Simulation summary

compound & case & functional & remark & ²⁹Si A-tensor principal component of least magnitude [MHz] & ²⁹Si A-tensor principal component of second-largest magnitude [MHz] & ²⁹Si HF tensor principal value A$_{ii}$ (largest in magnitude) [MHz] \\
\hline
sinoite (N$_{2}$OSi$_{2}$) & pair made of a nitrogen-on-oxygen antisite defect and a nitrogen-on-oxygen antisite defect, charge -1, spin 1/2, about Cs symmetry, nucleus: Si with 1 O at 1.62 Å and 3 N at 1.72 Å, 4.17 Å from the atom with the most spin, mean of 2 alike & HSE06 & this charge is never the stable one; the isotropic part lacks core polarization & -4.13 & -4.32 & -6.21 \\
4H-CSi & pair made of fluorine incorporated on the carbon sublattice and arsenic incorporated on the silicon sublattice, 4H polytype, charge +1, spin 1/2, on the hexagonal site of Si and the quasi-cubic site of C, about C1 symmetry, nucleus: Si with 3 C at 1.86 to 1.88 Å, with the most spin & HSE06 & the isotropic part lacks core polarization & -347 & -348 & -529 \\
c-Si & pair made of nitrogen at an interstitial site and a substitutional bismuth dopant, charge +1, spin 1/2, about Cs symmetry, nucleus: Si with 1 N at 1.76 Å and 3 Si at 2.33 to 2.41 Å, 3.08 Å from the atom with the most spin & HSE06 & sensitive to the k-mesh; the isotropic part lacks core polarization & -51.6 & -52.4 & -62.1 \\